Simulation summary

formula; symmetry; theory; remark; formation energy from the elements [eV/atom]
CrNi₅Zn₄; P4/mmm; r²SCAN+rVV10; doubtful: it includes the strain energy of another functional's geometry; -0.14
Ti₈C₃N₂; C2/m; GAM; doubtful: it includes the strain energy of another functional's geometry; -0.56
Al₅N₂PSbAs; Cm; OFR2; doubtful: it includes the strain energy of another functional's geometry; -0.58
Y₂Ru₄BCP₂; C2/m; optPBE-vdW; -; -0.71
Ca₄Ag₄Te₄ICl₃; Cm; SevenNet-l3i5+D3(BJ) (machine-learned potential); -; -1.29
Ca2Zn2CuAl; Cmcm; PET-MAD-S 1.6 (machine-learned potential); -; -0.29
Ir2RhS8; P-1; DFT (PBEsol); -; -0.47
La₄AsN₃; Pm-3m; MACE-MPA-0 (machine-learned potential); -; -1.12
Ga₄Al₃P₃As₄; R3m; mBEEF; doubtful: it includes the strain energy of another functional's geometry; -0.55
Y₂Au₂SiGe; Cm; DFT-LDA; doubtful: it includes the strain energy of another functional's geometry; -0.92
CaPb2SnTeS3; Pm; AM05; doubtful: it includes the strain energy of another functional's geometry; -0.78
Hf4Zr2MnZn5; Cm; r2SCAN meta-GGA; -; -0.22
rubidium silver bismuth chloride (Rb₂AgBiCl₆); I4/m; DFT (PBEsol); -; -1.36
Hf₃ZrNb₂V₂N₈; P1; SOGGA; -; -1.60
SrMg₂F₆; P-31m; DFT (PBEsol); -; -3.65
Ru₂Rh₂Co₅Pt; C2/m; MACE-MPA-0 (machine-learned potential); -; 0.10
HgZnSeTe; Pmn21; MACE-MPA-0 (machine-learned potential); -; -0.38
La₆IrTe₂; P-62m; vdW-DF2; -; -0.88
BaAgBiSe3; P21/m; HSE06 hybrid DFT; -; -0.99
Ti₃V₂C₅; C2/m; r²SCAN+rVV10; -; -0.88
Sn₄SiCGe₄; P1; DFT (PBEsol); -; 0.20
Mg2FeGa3; P63/mmc; MACE-MPA-0 (machine-learned potential); -; -0.13
HgGa₂Se₂; C2/m; r2SCAN meta-GGA; doubtful: it includes the strain energy of another functional's geometry; -0.52
Ga₆PAs₅; C2; DFT-LDA; doubtful: it includes the strain energy of another functional's geometry; -0.33
HfTi₂Se₆; P-31m; r²SCAN+D3(BJ); -; -1.37
LaB₂C; R-3m; PET-OMat-S (machine-learned potential); -; -0.48
RuCoNi2; P-6m2; DFT-LDA; doubtful: it includes the strain energy of another functional's geometry; 0.14
VMo₃Ga₂C₂; P3m1; HSE06 hybrid DFT; doubtful: it includes the strain energy of another functional's geometry; -0.27
Sr4S3; R-3m; rev-vdW-DF2; doubtful: it includes the strain energy of another functional's geometry; -1.94
Li₃Al₂GaO₆; Cm; MACE-MPA-0 (machine-learned potential); -; -2.40
AgAu₈Cu₆; R-3; BLYP; doubtful: it includes the strain energy of another functional's geometry; 0.14
ScCu₅; P6/mmm; HSE06 hybrid DFT; -; -0.11